DFT results

r2SCAN predicts that the Σ21 (4-21)[11-2] symmetric tilt grain boundary in fcc Ir has a minimum Ir-Ir distance of 2.51 Å.